DFT results

* SiO2(101) (α-cristobalite, single SiOH: 4.9 nm⁻²), O atom (in GeH3O3; bonded to H and O; accepting an H bond from O, donating an H bond to O) of the adsorbed product of the step O-GeH3* + O3 → O-GeH2(OOOH)* (earlier: Ge2H6 binds at O-H and loses GeH3 as GeH4; GeH3 = germyl), coverage 0.61 × 10¹⁴ cm⁻²: r2SCAN+rVV10 (remark: the product may have lower forms) d(O–H) 0.98 Å, d_O-O 1.43 Å, H-bond distance as acceptor, measured to the H on the donor O 1.88 Å, d(H···O) of the donated H-bond 1.94 Å, perpendicular height above the outermost heavy atom of the adsorbate-free substrate 1.4 Å
* pristine β-Ga2O3(010), surface O atom (bonded to H and 2 Ga; 0.1 Å below the adsorbate-free surface's top heavy atom) beside reacted HCOOH (split into CHO2 (on Ga) and H (on O)), coverage 0.73 × 10¹⁴ cm⁻²: r2SCAN+rVV10 (remark: the surface is metastable, as it has a lower form; other products may be lower) d(O–H) 0.96 Å, shortest O–Ga bond length 1.87 Å, largest bond length d(O–Ga) 1.99 Å
* zinc-blende gallium monoarsenide in F-43m, cubic, O_As-H_i complex, charge state +2, Cs symmetry: HSE06 at r2SCAN's lattice d(O–H) at the defect (64-atom host supercell, 1 k-point) 0.968 Å